{"compound": "HfRuNiSi2", "space_group": "I-4m2", "method": "GAM", "B_0 [GPa]": 223}